First-principles data

1. Zr2Fe3Ni in P6_3/mmc, neutral Fe vacancy (V_Fe), 36-atom cell: DFT (PBEsol) (remark: doubtful) maximum change in position of a host atom 0.046 Å
2. LaAg2SnGe(100) in I4mm, 8.8 Å film: r2SCAN meta-GGA theoretical energy band gap 0.0 eV
3. CaAuZn3(110) in Cmcm, 10.2 Å film: DFT (PBEsol) work function Φ 3.8 eV
4. In2Al4AsPSb4 in Cm: r2SCAN meta-GGA atomic volume 29 Å³/atom
5. PbSn2Se2Te in P3m1: PET-OMat-S (machine-learned potential) atomic volume 30 Å³/atom
6. NbV2Ga2 in P4/mbm, Ti dopant on a vanadium site (Ti_V), 1 in 12: DFT (PBEsol) substitutional energy -0.5 eV
7. Nb3B2 in P4/mbm: HISS density of states within about 0.4 eV of the Fermi energy 0.221 states/eV per atom
8. In2AlBSb4(010) in Cm, 6.4 Å film: HSE06 hybrid DFT (remark: doubtful) theoretical energy band gap 0.2 eV
9. Ta2Mo3 in P4/mmm, (001) surface, 8.0 Å film: HSE12s (remark: doubtful: it includes the strain energy of another functional's geometry) surface energy per unit area 4.3 J/m2
10. Hf6GaSb2 in P-62m, Bi dopant on a Sb site (Bi_Sb), 1 in 6: rMS-RPBEl density of states within about 0.4 eV of the Fermi energy 0.395 states/eV per atom
11. NbRhAl2 in Cmmm: revTPSS density of states within about 0.4 eV of the Fermi energy 0.385 states/eV per atom
12. SrPdAuSi2 in I-4m2, Ga dopant on a Si site (Ga_Si), 1 in 10: r2SCAN meta-GGA density of states within about 0.4 eV of the Fermi energy 0.420 states/eV per atom